Computed values

[optB88-vdW] CaIn2Si2 (space group P4mm): D(E) averaged from about 0.4 eV below to about 0.4 eV above EF = 0.210 states/eV per atom
[PBE+D3(BJ)] MgI₂O₆ (space group P3, trigonal) (remark: doubtful): length of lattice vector c = 4.656 angstrom, mean nearest-neighbour distance = 1.907 angstrom
[PBE] IrCoSi₂ (space group P2₁, monoclinic), (001) face, 9.2 Å thick film: vacuum work function = 4.7 eV
[AM05] γ′-Fe4N (space group Pm-3m): calculated band gap = 0.0 eV
[PBE] Mg₅ZnO₆ (space group C2/m, monoclinic), Va_Mg× defect (site 3 of 3), 24-atom simulation cell: total spin magnetic moment of the cell = 2 μ_B, largest local spin magnetic moment μ_spin = 0.238 μ_B
[PET-OMat-S (machine-learned potential)] Pt₂Ni₃Cu (space group P2/m, monoclinic) (remark: without LO-TO splitting): maximum zone-center phonon frequency (no LO-TO splitting) = 261 cm^-1
[MACE-MPA-0 (machine-learned potential)] Ni₂GeSi (space group P2₁, monoclinic): bulk modulus K = 157 GPa
[PBE] Mg₂ZnO₃ (space group P3̄m1, trigonal), Ga_Zn defect, 1 in every 4 substituted (remark: doubtful): total spin magnetic moment of the cell = 0.108 μ_B, largest local spin magnetic moment μ_spin = 0.037 μ_B
[LDA] ZrHfS2Se2 (space group P-3m1), neutral H interstitial, 24-atom cell (remark: doubtful): total spin magnetic moment of the cell = 0.218 μ_B, largest local spin magnetic moment μ_spin = 0.032 μ_B
[PBEsol] ZrTiO₄ (space group C2, monoclinic), (100) face, 9.7 Å thick film: specific surface energy = 1.0 J m-2
[PBE+D3(BJ)] In5GaSe5S (space group Cm), sheet, 1 layer: hole effective mass (harmonic mean over directions) = 3.334 mₑ
[PW91] Pt2Mo-type VNi₂, (001) face, 7.5 Å thick film (remark: doubtful: it includes the strain energy of another functional's geometry): specific surface energy = 2.6 J m-2
[SCAN] Ge₂TeSe, isolated sheet (remark: doubtful: it includes the strain energy of another functional's geometry): enthalpy of formation = 0.0 eV atom⁻¹
[PBEsol] β-Si₃N₄ (space group P6₃/m, hexagonal), (0001) face, 7.3 Å thick film: valence band maximum below the vacuum level = 5.8 eV
[r²SCAN] Cd₅STe₄ (space group Cm, monoclinic), Va_Cd× defect (site 4 of 5), 30-atom simulation cell (remark: doubtful): total spin magnetic moment of the cell = 0.216 μ_B, largest local spin magnetic moment μ_spin = 0.046 μ_B
[PET-OMat-S+D3(BJ) (machine-learned potential)] Bi₃SbTe₆ (space group Pm, monoclinic) (remark: doubtful): mixing energy relative to Bi₂Te₃ and Sb₂Te₃ in the R3̄m structure = 0.605 meV per atom
[BLYP] NiCo₂Si₆ (space group P3̄m1, trigonal), (112̄0) face, 5.6 Å thick film: calculated band gap = 0.0 eV
[PBE] TaNbO5 (space group Pmn21), (100) surface, 5.8 Å film (remark: doubtful: it includes the strain energy of another functional's geometry): specific surface energy = 0.6 J m-2
[B3LYP] Pb₂TeS (space group P4/mmm, tetragonal) (remark: doubtful: it includes the strain energy of another functional's geometry): mixing energy relative to PbS and PbTe in the Fm3̄m structure = 80.95 meV per atom
[revPBE] InAlSb2 (space group P3m1), (11-20) surface, 6.7 Å film (remark: doubtful: it includes the strain energy of another functional's geometry): specific surface energy = 0.3 J m-2
[LDA] MgAg₂La (space group Fm3̄m, cubic) (remark: doubtful: it includes the strain energy of another functional's geometry): mixing energy relative to Mg₃La and Ag₃La in the Fm3̄m structure = -128.0 meV per atom
[PBEsol] Mg (space group Fm-3m), (311) surface, 6.8 Å film: D(E) averaged from about 0.2 eV below to about 0.2 eV above EF = 0.529 states/eV per atom
[r²SCAN] ZrTaSe4, sheet (remark: doubtful): D(E) averaged from about 0.4 eV below to about 0.4 eV above EF = 0.396 states/eV per atom
[PBE] Al₄GeO₈ (space group C2/m, monoclinic), (001) face, 7.6 Å thick film: electron affinity (EA) = 4.8 eV
[PET-MAD-S 1.6 (machine-learned potential)] rock salt InN (space group Fm3̄m, cubic): polycrystalline longitudinal sound velocity = 6.199 km/s, isotropic aggregate VS = 3.523 km/s, Debye temperature (elastic) = 501.2 K; vs measured: InN (P63mc): Debye temperature = 660 K (calorimetric, fit over narrow temperature range, heat capacity Debye fit)
[PBE+D3(BJ)] PdZrWS₆ (space group Cm, monoclinic), isolated sheet, 1L: D(E) averaged from about 0.2 eV below to about 0.2 eV above EF = 0.227 states/eV per atom
[PBEsol] half-Heusler ScPdSb (space group F-43m), (110) surface, 8.9 Å film: mean nearest-neighbour distance = 2.646 angstrom, separation of the film's two opposite outermost atomic planes = 6.937 angstrom, separation of the closest pair of atoms = 2.560 angstrom
[PBE] thiospinel NiRh₂S₄ (remark: doubtful: the average over energy may be far from the value at the Fermi level itself, and can even change the other way): D(E) averaged from about 0.4 eV below to about 0.4 eV above EF = 0.629 states/eV per atom
[PBE] HfZrC₂ (space group P4/nmm, tetragonal), (100) face, 6.6 Å thick film: vacuum work function = 3.2 eV
[PBEsol] Sc₂YInO₆ (space group R3, rhombohedral), Inᵢ× defect, 40-atom simulation cell: maximum change in position of a host atom = 1.303 angstrom
[r²SCAN] VTaC₂ (space group R3̄m, rhombohedral), (112̄0) face, 9.2 Å thick film (remark: doubtful: it includes the strain energy of another functional's geometry): specific surface energy = 3.3 J m-2
[PBE+D3(BJ)] CuSnO2 (space group P4mm): lattice parameter along the a axis = 3.864 angstrom, length of lattice vector c = 4.014 angstrom, theoretical density = 5.935 g/cm^3, mean nearest-neighbour distance = 2.037 angstrom, mean spacing of neighbouring layers = 4.014 angstrom